We ran r2SCAN meta-GGA on an ordered alloy with Ga on 1 of 8 Al sites in AlN (P63mc) (wurtzite structure, neutral Al7GaN8 cell of symmetry P3m1, in tension along [0001], other stresses relaxed) and found that its shortest interatomic distance d(Al–N) at the highest stress for pairs that were neighbours before straining is 1.89 angstrom, its d_max(Al–N) at peak stress over pairs that are neighbors at zero strain is 2.24 angstrom, its shortest interatomic distance d(Ga–N) at the highest stress for pairs that were neighbours before straining is 1.95 angstrom and its d_max(Ga–N) at peak stress over pairs that are neighbors at zero strain is 2.28 angstrom.

When the gas-phase dissociative electron attachment e⁻ + Ir(EtCp)(cod) → Ir(cod)⁻ + EtCp (cod: 1,5-cyclooctadiene) is calculated with B2GP-PLYP-D3(BJ)//ωB97X-D3(BJ) (remark: not checked against measurements), the 0 K thermochemical limit for the reaction is 4.87 eV.

When a Ga atom (with a share of the trapped electrons; neighbours O at 1.89, 1.91 and 1.96 Å; nearest metal Zn at 2.38 Å; 5.68 Å from the defect) at interstitial H (charge -1; as a hydroxyl; nearest metals Zn at 2.4 Å, Ga at 2.5 Å, Zn at 2.5 Å, Zn at 2.5 Å and Ga at 3.0 Å) in a-GaZnO (Ga:Zn = 1:2) is calculated with HSE06 on r²SCAN geometries (remark: such values missed their lab check; a learned potential made the glass; metals trap two of the electrons, and in HSE06 such forms are almost never as stable as charge +1), the quadrupole interaction constant C_Q of the ⁷¹Ga nucleus is -20.4 MHz and the quadrupolar asymmetry parameter ηQ is 0.40.

We ran r²SCAN + dilute-defect thermodynamics on interstitial Al (Al_{i}) in Al2Ti (Cmmm) (cell chosen so that a < b) (remark: not checked against measurements; a host atom left its site as it relaxed) and found that its effective defect formation energy in the stoichiometric compound at low temperature is 3.83 eV.